[PW91] VSe [Fm-3m], started as rocksalt (remark: not the ground state): magnetic moment per atom = 1.34 Bohr magnetons per atom
[r2SCAN] VBiAl2O6 [R3]: magnetic moment per atom = 0.20 Bohr magnetons per atom
[r2SCAN] IrNa2O3 [C2/m]: magnetic moment per atom = 0.17 Bohr magnetons per atom
[PBEsol] FeNi3 [R-3m], external pressure of 12 GPa: magnetic moment per atom = 1.02 Bohr magnetons per atom; vs measured: FeNi3 (Cu3Au type, Pm-3m) at ambient pressure: saturation moment per atom 1.2 μB (0 K, ordered state)
[r2SCAN] CNVZr [P3m1]: magnetic moment per atom = 0.29 Bohr magnetons per atom
[LDA] F3HgNi [Pm-3m], magnetic moments reversed on every other (111) plane: magnetic moment per atom = 0.00 Bohr magnetons per atom
[SCAN] CoRu [C2/m]: magnetic moment per atom = 0.86 Bohr magnetons per atom
[r2SCAN+rVV10] CoCuH4O4 [P-1]: magnetic moment per atom = 0.40 Bohr magnetons per atom
[RPBE] VCo3N [Pm-3m], +0.5% biaxial strain in the (001) plane: magnetic moment per atom = 0.97 Bohr magnetons per atom
[rSCAN] AlBi2FeS6 [R3]: magnetic moment per atom = 0.50 Bohr magnetons per atom
[PBE+U] CoF8Li2Na3 [R-3m]: magnetic moment per atom = 0.29 Bohr magnetons per atom
[r2SCAN+rVV10] rutile FeF2 [P42/mnm], +2.25% shear strain between [110] and [001]: magnetic moment per atom = 0.00 Bohr magnetons per atom; vs measured: FeF2 (amorphous): saturation moment per atom 1.3 μB (film, approximate; saturated at high field, below 21 K, magnetization)
[PBEsol] Cu2ScTi [P4/mmm]: magnetic moment per atom = 0.15 Bohr magnetons per atom
[PBE] Fe4Ni3Pt [C2/m], +1.5% equibiaxial strain in (001): magnetic moment per atom = 1.63 Bohr magnetons per atom
[LDA] S4Se2V3 [P-3m1], uniaxially strained by +0.5% along [11-20] (remark: doubtful): magnetic moment per atom = 0.00 Bohr magnetons per atom
[PBE] Al3Co12Zn [P4/mmm]: magnetic moment per atom = 1.01 Bohr magnetons per atom
[PBE+U] Pb3NiNb2O9 [Cm]: magnetic moment per atom = 0.13 Bohr magnetons per atom
[WC] La2O6ScTi [Pm]: magnetic moment per atom = 0.10 Bohr magnetons per atom
[PBEsol] CoPt6Si [P4/mmm], external pressure of 1.5 GPa: magnetic moment per atom = 0.42 Bohr magnetons per atom
[r2SCAN] Ni4Pd3 [R-3m], FM state: magnetic moment per atom = 0.60 Bohr magnetons per atom
[PBE] MnCo7 [P4/mmm], -2.4% biaxial strain in the (001) plane: magnetic moment per atom = 1.32 Bohr magnetons per atom
[LDA] CoNiPt [Imm2], -1% equibiaxial strain in (001): magnetic moment per atom = 0.91 Bohr magnetons per atom
[PBEsol] AlFeLa2O6 [C2/m]: magnetic moment per atom = 0.50 Bohr magnetons per atom
[PBE] MoReMnB2 [Pnnm]: magnetic moment per atom = 0.00 Bohr magnetons per atom